Computed values

Ru2TaSn in I4/mmm
functional: r²SCAN
K_0: 245 GPa